a free-standing (-111) film of 6 cation layers cut from monoclinic (P21/c) HfO2 (bare, doped with 1 La for Hf and 1 interstitial H per 44 Å² cell, dopants in the second cation layer) was studied in LDA on r2SCAN+rVV10 geometries (remark: the same calculation in r2SCAN+rVV10 missed its lab check), where its segregation energy from the film's middle (negative if favorable) equals -0.084 eV per La.
a freestanding Hf0.5Zr0.5O2 membrane with (101) faces and 6 cation layers, derived from the tetragonal P42/nmc polymorph (indexed on a 3.6 × 3.6 × 5.2 Å cell, Hf and Zr in alternate planes, bare, doped with 2 La for Hf and 1 O vacancy per 45 Å² cell, dopants in the second cation layer) was studied in LDA on r2SCAN+rVV10 geometries (remark: the same calculation in r2SCAN+rVV10 missed its lab check; the doped film is only metastable; includes the doped film's leaving its phase with the dopants in the middle), where its segregation energy from the film's middle (negative if favorable) equals -0.157 eV per La.